{"compound": "a-(HfO₂)₀.₈₇₆(Al₂O₃)₀.₁₂₄", "method": "r2SCAN+rVV10", "remark": "a learned potential made the glass", "density [g/cm³]": 8.482, "Young's modulus [GPa]": 162, "mean coordination of the cations": 6.14, "mean bond length [Å]": 2.061, "formation energy [eV/atom]": -3.63}
{"compound": "a-Ge₄₂Te₃₈Se₂₀ (at.%)", "method": "r2SCAN+rVV10", "remark": "a learned potential made the glass", "density [g/cm³]": 5.144, "Young's modulus [GPa]": 24.3, "mean coordination": 2.82, "mean bond length [Å]": 2.599, "formation energy [eV/atom]": -0.0175}
{"compound": "amorphous Hf40Zr39Ta21 oxide", "method": "r2SCAN+rVV10", "remark": "a learned potential made the glass", "density [g/cm³]": 7.661, "Young's modulus [GPa]": 132, "mean coordination of the cations": 6.37, "mean bond length [Å]": 2.093, "formation energy [eV/atom]": -3.54}
{"compound": "amorphous In56Sn29W15 oxide", "method": "r2SCAN+rVV10", "remark": "a learned potential made the glass", "density [g/cm³]": 6.716, "Young's modulus [GPa]": 98.7, "mean coordination of the cations": 5.63, "mean bond length [Å]": 2.086, "formation energy [eV/atom]": -1.87}
{"compound": "a-Ge₂₄As₃₀Te₄₆ (at.%)", "method": "r2SCAN+rVV10", "remark": "a learned potential made the glass", "density [g/cm³]": 5.193, "Young's modulus [GPa]": 22.0, "mean coordination": 2.80, "mean bond length [Å]": 2.603, "formation energy [eV/atom]": 0.0764}
{"compound": "a-(SiO₂)₀.₆₄(Al₂O₃)₀.₁₄₃(ZrO₂)₀.₂₁₇", "method": "r2SCAN+rVV10", "remark": "a learned potential made the glass", "density [g/cm³]": 3.013, "Young's modulus [GPa]": 87.2, "mean coordination of the cations": 4.43, "mean bond length [Å]": 1.790, "formation energy [eV/atom]": -3.12}
{"compound": "a-Si₀.₄₂Al₀.₂₃Zr₀.₂₃B₀.₁₂O₀.₈₄N₀.₆₆", "method": "r2SCAN+rVV10", "remark": "a learned potential made the glass", "density [g/cm³]": 3.516, "Young's modulus [GPa]": 141, "mean coordination of the cations": 4.42, "mean bond length [Å]": 1.859, "formation energy [eV/atom]": -2.23}
{"compound": "amorphous Al68Mg22Si10 oxide", "method": "r2SCAN+rVV10", "remark": "a learned potential made the glass", "density [g/cm³]": 3.056, "Young's modulus [GPa]": 137, "mean coordination of the cations": 4.55, "mean bond length [Å]": 1.843, "formation energy [eV/atom]": -3.15}